Simulation summary

G0W0@ωB97X-D3(BJ)//ωB97X-D3(BJ) run on gaseous P(NH2), name: amidophosphorus (remark: not checked against measurements; a ground state's spin is unsure) finished: binding energy of occupied level 7 (counted from the highest, with levels of like energy grouped) = 17.6 eV, binding energy of occupied level 8 (counted from the highest, with levels of like energy grouped) = 18.4 eV, binding energy of occupied level 9 (counted from the highest, with levels of like energy grouped) = 19.4 eV, binding energy of occupied level 10 (counted from the highest, with levels of like energy grouped) = 27.8 eV
binary-encounter-Bethe (BEB) theory on Hartree-Fock orbitals with an ωB97M-V threshold run on gaseous Cr(CO)5(CNMe), name: pentacarbonyl(methyl isocyanide)chromium (remark: not checked against measurements; its ionization threshold is unsure) finished: total electron-impact ionization cross section at 8 eV = 0.149 Å², total electron-impact ionization cross section at 10 eV = 0.764 Å², total electron-impact ionization cross section at 12 eV = 1.40 Å², total electron-impact ionization cross section at 15 eV = 2.32 Å², total electron-impact ionization cross section at 20 eV = 5.42 Å², total electron-impact ionization cross section at 30 eV = 12.4 Å²
RPBE on rescaled r²SCAN geometries run on tetragonal Ti₂N (P4₂/mnm, #136), Br at a vacancy trap on the Ti sublattice, Br with 4 N and 5 Ti neighbors, incl. vacancy formation, μ_Br from HBr with H₂ released, μ_Ti from pure Ti (remark: not checked against measurements) finished: solution energy (without zero-point energy) = 4.82 eV, solution energy (with zero-point energy from r2SCAN) = 4.83 eV
r²SCAN on r²SCAN+rVV10 geometries run on bare RuAl(110), C atom (bonded to H and 2 C, and to Ru and Al of the surface) of intact adsorbed CoCp2, coverage 1.00 per nm² (remark: partly dissociated, with a bond stretched by over 18%; may be in another magnetic state; at best metastable, as a reacted form is lower) finished: Bader charge of C (ground state) = -0.35 e, Bader charge of C (with the core hole, counting its charge) = -1.26 e, adsorbate's gain of Bader electrons with the core hole (which overstates the charge transfer) = 0.85
LAK on r²SCAN geometries run on amorphous In-Ga-Zn-O (In:Ga:Zn = 3:2:1), Zn atom (neighbours O at 1.98, 2.01, 2.09 and 2.28 Å; H at 1.74 Å; nearest metal Ga at 3.19 Å; 1.74 Å from the defect) at an O vacancy with one H 2.8 Å away (charge 0; as H on metal; the missing O was bonded to 1 In, 1 Ga and 2 Zn; the metals nearest to the vacant site are Ga at 2.0 Å, In at 2.0 Å, Zn at 2.2 Å, Zn at 2.5 Å and In at 3.6 Å) (remark: a learned potential made the glass; it may ionize in a larger cell; this form is never the stable one in HSE06) finished: net s spin on the atom (in its PAW sphere) = -0.005 electrons, net p spin on the atom (in its PAW sphere) = 0.000 electrons, net d spin on the atom (in its PAW sphere) = 0.012 electrons
DFT-r2SCAN run on Si dangling bond (backed by two Si and one O) near the interface of SiO2 on Si(001) under 1.5% biaxial tension, 0.7 Å into the Si from interface 2, total charge 0, reaction: Si• + H2 → Si-H + H (remark: one path at one site in one model; the same calculation in HSE06 missed its lab check) finished: reaction energy from separated reactants to separated products = 1.27 eV
optB88-vdW//rev-vdW-DF2 run on the reaction TiI4* + SiI3* → TiI3* + SiI4* on Si-terminated C49-TiSi2(021) (axes a < c < b) (remark: the same calculation in rev-vdW-DF2 missed its lab check; the surface itself rearranges; an adsorbate has partly split; close to its periodic image, so may depend on the cell's size; further bonds break past the saddle; the top lies below the separated reactants or products) finished: activation barrier from the separately adsorbed reactants = 0.63 eV
DFT-r2SCAN run on a-InGaO (In:Ga = 1:1), In atom (with a share of the trapped electrons; neighbours O at 2.09, 2.11, 2.40 and 2.40 Å; nearest metal In at 2.80 Å; 2.63 Å from the defect) at interstitial H (charge -1; as a hydroxyl; nearest metals In at 2.5 Å, In at 2.5 Å, In at 2.6 Å, In at 2.8 Å and Ga at 3.0 Å) (remark: not checked against measurements; a learned potential made the glass; metals trap two of the electrons, and in HSE06 such forms are almost never as stable as charge +1; includes a lasting rearrangement of the glass; without the cell's charged background, about 0.2 eV higher per unit of positive charge; with the core hole its sign may differ) finished: initial-state In 1s binding-energy shift (relative to its element's mean in the defect-free film) = 0.45 eV, initial-state In 1s binding-energy shift (relative to the same atom without the defect) = 0.55 eV
DFT-HSE06 run on monoclinic ZrO₂ (P2₁/c, #14), nitrogen replacing oxygen neighboring nitrogen replacing oxygen, q = +3, S = 1/2, 3-fold and 3-fold coordinated O sites with mean Zr–O distances of 2.09 and 2.09 Å, approximate C1 symmetry finished: net spin on all the N atoms = 0.78 electrons, net spin on all the O atoms = 0.11 electrons, net spin on all the Zr atoms = 0.11 electrons
PBEsol on rescaled r²SCAN geometries run on trigonal Pd₂Al₃ (P-3m1, #164), freestanding [2-1-10]-oriented nanowire, 0.49 nm in diameter,, 5 atoms per unit cell, composition Al₃Pd₂ (remark: not checked against measurements; partly reconstructed from the ideal cut) finished: excess energy over the bulk crystal (0 K) = 1.434 eV/atom, excess energy per nominal surface area (0 K) = 1.78 J/m²
r²SCAN+rVV10//rev-vdW-DF2 run on MoO₂F₂* dissociation to MoOF₂* + O* on CH₃/Mo(110) with 7.1 CH₃ species/nm², periodic surface cell of 1.12 square nanometres (remark: the same calculation in rev-vdW-DF2 missed its lab check on clean surfaces' barriers; the clean surface was searched harder than the layer) finished: energy of the transition state less that on the clean surface, both relative to the gas = 1.69 eV
r²SCAN molecular dynamics run on α-cristobalite SiO2(101) with 4.9 single silanols per nm², after adding 2.5 HF per nm², one impact of a neutral 25 eV Ar atom, incident along the normal, aimed at a point 0.1 Å from the highest Si atom, on a line that passes 0.65 Å from F 0.4 Å above the top and 0.10 Å from Si 1.1 Å below the top, slab at 0 K, depths below the host's highest atom, negative above it (remark: the total energy wasn't well conserved; one trajectory, not a mean) finished: kinetic energy of the slab (at 1.2 fs) = 0.00 eV, kinetic energy of the slab (at 7.1 fs) = 0.00 eV, kinetic energy of the slab (at 13 fs) = 0.06 eV, kinetic energy of the slab (at 20.4 fs) = 4.00 eV, kinetic energy of the slab (at 30.8 fs) = 13.40 eV, kinetic energy of the slab (at 43.4 fs) = 12.96 eV
DD-r²SCAN run on 4H-SiC, silicon-on-carbon antisite neighboring a missing carbon atom, kk configuration on C sites, total magnetic moment 1 μ_B for q = -1 and 0 μ_B for q = -2 (remark: the same atoms are lower as another defect; it has rearranged away from the named sites) finished: mass-weighted displacement ΔQ between the charge states (-1/-2) = 6.74 amu^½ Å, largest displacement of an atom between the charge states (-1/-2) = 1.15 Å
DFT-HSE06 run on Si_Hf with added H near the a-HfO₂/a-InGaZnO₄ interface, 2.6 Å into the a-HfO₂ from interface 1 (remark: one site in one model; includes a wider rearrangement of the stack; not checked against measurements) finished: binding energy (positive if bound) relative to interstitial H 5.6 Å into the amorphous HfO2 (Fermi level at the VBM of amorphous InGaZnO4) = -0.12 eV, binding energy (positive if bound) relative to interstitial H 5.6 Å into the amorphous HfO2 (Fermi level at mid-gap of amorphous InGaZnO4) = -0.12 eV
harmonic transition-state theory on rev-vdW-DF2 run on CHCHCC* → C₂H₂* + C2* on the Al/Cu-terminated η2-CuAl(001) surface, indexed with b < c < a (remark: this method missed its lab check on barriers) finished: log10 of the forward rate constant in s⁻¹ (200 °C) = 1.7, log10 of the forward rate constant in s⁻¹ (300 °C) = 3.5, log10 of the forward rate constant in s⁻¹ (400 °C) = 4.9, log10 of the backward rate constant in s⁻¹ (300 °C, per site at unit coverages) = 6.8
r²SCAN+rVV10 run on clean α-Al₂O₃(0001) surface, surface Al atom (bonded to 3 O, and to Cl of the adsorbate; 0.5 Å above the adsorbate-free surface's top heavy atom) beside reacted SiMe2Cl2 (split into C2H6ClSi (on O) and Cl (on Al)), surface coverage 0.73 nm⁻² (remark: other products may be lower) finished: shortest bond length Al-O = 1.75 Å, longest bond length Al-O = 1.77 Å, bond length Al-Cl (to the adsorbate) = 2.15 Å
DD-r²SCAN run on m-HfO₂, calcium replacing hafnium neighboring tantalum replacing hafnium, ground-state structure at each charge state q (remark: not checked against measurements) finished: lowest principal value of the elastic dipole (positive if it expands the crystal) (charge -1, Fermi level at the valence band top) = 2.5 eV, middle principal value of the elastic dipole (positive if it expands the crystal) (charge -1, Fermi level at the valence band top) = 4.3 eV, highest principal value of the elastic dipole (positive if it expands the crystal) (charge -1, Fermi level at the valence band top) = 9.9 eV
r²SCAN ΔSCF on r²SCAN+rVV10 geometries run on clean (111) surface of rhodium, C atom (in C3H9Si; bonded to 3 H and Si; one of 3 alike) of the adsorbed product of the step SiMe3(NMe2) → SiMe3* + NMe2*, surface coverage 1.01 nm⁻² (remark: not checked against measurements; the product may have lower forms) finished: core-level C 1s binding-energy shift (relative to C bonded to 3 H and Si in gaseous SiMe3(NMe2), after adding the adsorbate-free surface's work function) = -1.25 eV, initial-state part of the C 1s shift (relative to C bonded to 3 H and Si in gaseous SiMe3(NMe2), after adding the adsorbate-free surface's work function) = 0.96 eV, final-state (screening) part of the C 1s shift (relative to C bonded to 3 H and Si in gaseous SiMe3(NMe2), after adding the adsorbate-free surface's work function) = -2.21 eV
TASK on r²SCAN geometries run on Si-substituted InSb (F-43m, 1.56% Si occupancy on the In site, 2.3×10²⁰ cm⁻³), periodic dopant array, charge state q = 0, cell fixed to the undoped r2SCAN+rVV10 lattice, no SOC (remark: the same calculation in HSE06 missed its lab check) finished: computed change in the band gap on doping (between the host-like band edges) = -0.071 eV
ωB97X-D3(BJ) run on intermediate of the gas-phase silylation Rh(hfac)(CO)2 + SiHCl3 → Rh(SiCl3)(CO)2 + Hhfac, singlet, whose only reacting bonds are the old Rh-O and the new Rh-Si; Hhfac: hexafluoroacetylacetone (enol), hfac: hexafluoroacetylacetonate finished: H-O distance (bond that the reaction forms) = 2.56 Å, H-O Mayer bond order (bond that the reaction forms) = 0.00
DFT-r2SCAN run on cubic RhAl (Pm-3m, #221), Cu solute, element-rich limits at μ_i = μ_i(pure element) or where a vacancy formation energy reaches zero, other compounds neglected (remark: this method missed its lab check) finished: equilibrium activation energy of diffusion by Al vacancies, from its most stable site (Rh-rich) = 2.52 eV, equilibrium activation energy of diffusion by Al vacancies, from its most stable site (Al-rich) = 5.23 eV
DD-PBE0 on HSE06 geometries run on rutile GeO₂ (P4₂/mnm, #136), arsenic replacing germanium neighboring arsenic replacing germanium, charge +1, spin 1/2, about C2v symmetry, nucleus: As with 6 O at 1.81 to 1.87 Å, part of the defect, 2.95 Å from the atom with the most spin (remark: this charge is never the stable one) finished: quadrupole coupling eQVzz/h of ⁷⁵As = 42.0 MHz, net spin on the atom (in its Voronoi cell) = 0.016 electrons
optB86b-vdW run on bilayer of GaSe-type Ga2SSe (S-Ga-Ga-Se from the bottom) on ZrS2 in AbC BccB stacking, stacking notation starts at the bottom, capitals mark anions, common in-plane lattice imposed on the layers (remark: not checked against measurements) finished: electrostatic potential step (vacuum above minus below) = 281.7 mV, interlayer shear mode of rigid layers = 13.4 cm-1, interlayer breathing mode of rigid layers = 33.2 cm-1
r²SCAN+rVV10//rev-vdW-DF2 run on reaction Ni(EtCp)2(g) + 7/4 HCHO(g) → Ni(s) + 9/4 cyclo[C(CHCH3)CHCHCHCH](g) + 7/4 H2O(g) (remark: this method missed its lab check, putting depositions too far uphill) finished: electronic reaction energy = -0.17 eV, reaction free energy with each gas at 1 bar (200 °C) = -1.09 eV, reaction free energy with each gas at 1 bar (300 °C) = -1.27 eV, reaction free energy with each gas at 1 bar (400 °C) = -1.46 eV
harmonic transition-state theory on r²SCAN+rVV10//rev-vdW-DF2 run on reaction Ir(MeCp)(cod)* → Ir(MeCp)* + cod* on Ir(111) precovered with 5.0 O per nm², 1.61 nm² cell, cod: 1,5-cyclooctadiene (remark: the same calculation in rev-vdW-DF2 missed its lab check on clean surfaces' barriers; the barrier may be too high, as the path starts above the reactants' lowest state; DFT didn't follow the whole path; may be too fast, as any rise to the separated fragments isn't counted) finished: log10 of the forward rate constant in s⁻¹ (200 °C) = -7.6, log10 of the forward rate constant in s⁻¹ (300 °C) = -3.9, log10 of the forward rate constant in s⁻¹ (400 °C) = -1.3, log10 of the reaction probability per collision from the gas (300 °C, if the layer doesn't block it) = -6.2
ωB97M-V//ωB97X-D3(BJ) run on gas-phase abstraction Ru(cod)(CO)3 + H → Ru(cyclo[CH2CH2CHCHCH2CHCHCH])(CO)3 + H2, cod: 1,5-cyclooctadiene (remark: this method missed its lab check on transition metals' reaction enthalpies) finished: reaction enthalpy at 298 K = -78.4 kJ/mol, Gibbs energy of reaction at 100 °C and 1 bar = -87.7 kJ/mol, Gibbs energy of reaction at 200 °C and 1 bar = -90.3 kJ/mol, Gibbs energy of reaction at 300 °C and 1 bar = -93.0 kJ/mol, Gibbs energy of reaction at 400 °C and 1 bar = -95.7 kJ/mol
RPBE-D3//r²SCAN+rVV10 run on Ti(NMe2)4 adsorbed on bare bixbyite In2O3(111), not dissociated, surface concentration 0.56E14 cm-2 (remark: not checked against measurements) finished: adsorption energy (negative if bound) = -2.11 eV
DFT-HSE06 run on InP, magnesium replacing indium neighboring tin replacing indium, ground-state structure at each charge state q finished: relaxation volume (charge 0) = -2.6 Å³, slope of the formation energy with tensile biaxial strain in the (001) plane (charge 0, minimum over orientations) = 8 meV/%, slope of the formation energy with tensile biaxial strain in the (001) plane (charge 0, maximum over orientations) = 12 meV/%, slope of the formation energy with tensile strain under uniaxial stress along [110] (charge 0, minimum over orientations) = 3 meV/%, slope of the formation energy with tensile strain under uniaxial stress along [110] (charge 0, maximum over orientations) = 6 meV/%
ωB97X-D3(BJ) run on gaseous SbH(tBu)2, name: bis(tert-butyl)hydridoantimony finished: Hirshfeld charge on the Sb atom = 0.20 e, Hirshfeld charge on the lone H on the central Sb = -0.07 e, Hirshfeld charge on each tert-butyl ligand = -0.07 e
DFT-r2SCAN run on hexagonal MoC (P-6m2, #187), F at a vacancy trap on the C sublattice, F coordination: 6 Mo + 8 C, incl. E_f of the C vacancy, μ_F from F₂(g), μ_C from elemental C (remark: not checked against measurements) finished: solution energy (without zero-point energy) = -0.77 eV, solution energy (with zero-point energy) = -0.73 eV
r²SCAN with semicore states run on a-InGaO (In:Ga = 1:2), Ga atom (bonded to 4 O at 1.83 to 1.88 Å) (the lower in coupling of 2 such), sample 5, generated by quenching, no defect introduced (remark: such values missed their lab check; a learned potential made the glass) finished: quadrupole coupling C_Q of ⁷¹Ga = -17.6 MHz
ωB97M-V//ωB97X-D3(BJ) run on the product complex of the gas-phase protolysis AlHF2 + H2 → AlH2F + HF, singlet (remark: not checked against measurements) finished: enthalpy at 298 K relative to the separated reactants = 122.8 kJ/mol